Computed values

Task: estimate the r2SCAN+rVV10 result for a top Al atom (originally bonded to 2 O and 2 F) carrying 1 Me2amd (the surface has 1 F fewer; Me2amd = N,N'-dimethylacetamidinate) on amorphous Al2O3 with 7.2 F/nm² (periodic surface cell, 1.11 nm² in area) (remark: one patch of a glass that a learned potential made; the surface is metastable, as it has a lower form).
Answer: Bader charge of the Al atom 2.58 e, summed ligand Bader charge -0.79 e, outward displacement of the Al atom 0.55 Å, shortest Al–surface bond length 1.77 Å and number of remaining Al–surface bonds 2

Task: estimate the r2SCAN+rVV10 result for a top Al atom (originally bonded to 5 F) carrying 1 Me2amd (the surface has 1 F fewer; Me2amd = N,N'-dimethylacetamidinate) on (11-20) face of alpha-AlF3 (periodic surface cell, 1.39 nm² in area).
Answer: Bader charge of the Al atom 2.62 e, summed ligand Bader charge -0.75 e, outward displacement of the Al atom 0.03 Å, shortest Al–surface bond length 1.77 Å and number of remaining Al–surface bonds 4